## MgZnO2 (space group Pmc21), interstitial cobalt, atomically ordered alloy
r²SCAN results
distance from the Co atom to its nearest neighbour, O (charge +2): 2.05 Å
distance from the Co atom to its nearest neighbour, O (charge +1): 1.86 Å
distance from the Co atom to its nearest neighbour, O (charge 0): 1.83 Å